DFT results

Within LAK on r2SCAN geometries, an O atom (bonded to 2 In and 1 Ga; 2.82 Å from the defect) at an O vacancy holding one H (charge +1; as H on metal; the missing O was bonded to 2 Ga and 1 Zn; nearest metals Ga at 1.8 Å, Zn at 1.8 Å, Ga at 2.9 Å, Zn at 3.8 Å and Ga at 3.9 Å) in InGaZnO4 in the amorphous state (remark: such values missed their lab check; a learned potential made the glass) is found to have an oxygen-17 quadrupolar coupling C_Q of 4.32 MHz.